Simulation summary

At the harmonic transition-state theory on RPBE//rev-vdW-DF2 level, CHCHO* → HCO* + CH* on Ru(10-15) shows a log10 of the forward rate coefficient in s⁻¹ at 200 °C of 7.8, a log10 of the forward rate coefficient in s⁻¹ at 300 °C of 8.8, a log10 of the forward rate coefficient in s⁻¹ at 400 °C of 9.4 and a lg(k_rev/s⁻¹) at 300 °C, site-normalised, unit coverages of 4.4.